Calculated properties

Crystal	Symmetry	System	Functional	Remark	Highest-frequency Γ mode without LO–TO splitting [cm⁻¹]
lead cadmium tin telluride PbCdSn₂Te₄	No. 10	-0.8% uniaxial strain along [001]	PBEsol	without LO-TO splitting	118